Calculations on HOF (space group #19) with DFT-HSE06 yield a calculated direct band gap of 5.80 eV. Calculations on SrHgB₂O₅ (space group #2) with DFT-r2SCAN yield a magnetic moment per atom of 0.00 μ_B/atom. With r²SCAN+rVV10, we obtain for Ag3CuI4 (space group P-43m) (element: Ag) a lowest phonon frequency among zone-center optical and cell-doubling modes (dispersion-corrected r2SCAN) of 17 cm⁻¹. With Boltzmann equation in r²SCAN, we obtain for KP₃ (space group #1) (temperature: 300) a mean relative phonon linewidth at room temperature (BTE, r2SCAN) of 15.54 %.